Simulation summary

LAK on r2SCAN geometries predicts that an In atom (neighbours O at 2.05, 2.09, 2.14, 2.18 and 2.32 Å; nearest metal Zn at 2.99 Å; 2.54 Å from the defect) at an O vacancy (charge +2; the missing O was bonded to 3 In and 1 Zn; nearest metals Zn at 2.1 Å, In at 2.2 Å, In at 2.5 Å, In at 2.7 Å and Zn at 3.4 Å) in amorphous indium-zinc oxide (1:1 In:Zn) (remark: such values missed their lab check, which had only other elements; a learned potential made the glass) has a quadrupole coupling C_Q of ¹¹⁵In of -258 MHz and a field-gradient asymmetry η of 0.68.